When HfSi<sub>8</sub>Ti<sub>7</sub> (space group #69) (+1% biaxial strain in the (100) plane) is calculated with r2SCAN, the distance from titanium to the furthest atom in its first coordination sphere is 2.910 angstrom and the lattice strain perpendicular to the (100) planes is -0.956 %.
When Hf<sub>2</sub>N<sub>5</sub>Ti<sub>2</sub>Zr (space group #44) (-0.8% biaxial strain in the (100) plane) is calculated with r2SCAN, the distance from titanium to the furthest atom in its first coordination sphere is 2.217 angstrom and the lattice strain perpendicular to the (100) planes is 0.503 %.
When N<sub>5</sub>Ti<sub>2</sub>V<sub>2</sub>Zr (space group #71) (+1% biaxial strain in the (001) plane) is calculated with PBE, the distance from titanium to the furthest atom in its first coordination sphere is 2.222 angstrom and the lattice strain perpendicular to the (001) planes is -0.665 %.
We ran LDA on TiNbVN3 (space group Imm2) (+3% biaxial strain in the (100) plane) and found that its distance from titanium to the furthest atom in its first coordination sphere is 2.170 angstrom and its lattice strain perpendicular to the (100) planes is -1.983 %.